Formula  Space group  System  Functional  Remark  Surface energy per unit area [J/m²]
Ba3LaO4  I4/mmm  (100) surface, 10.7 Å film  r2SCAN  -  0.4
Sc3RhAl3Sn2(10-10) surface  P-62m  6.0 Å film  r2SCAN+D3(BJ)+SOC  -  1.4
Ga2BN3(100) surface  Imm2  7.4 Å film  r2SCAN+rVV10  doubtful: it includes the strain energy of another functional's geometry  1.8
Ga6P5Sb(010) surface  Cm  17.6 Å film  mBEEF  doubtful: it includes the strain energy of another functional's geometry  0.9